DFT results

Within r²SCAN+rVV10, CF$_4$ on the hydroxylated (111) surface of cubic bixbyite In$_2$O$_3$, 3.4 bridging OH nm⁻² (non-dissociative adsorption, θ = 0.56 nm⁻²) is found to have a min. nonbonded d(F···In), F in adsorbate, In in surface of 2.94 Å and a largest change in carbon-fluorine bond length on adsorption of -0.005 Å.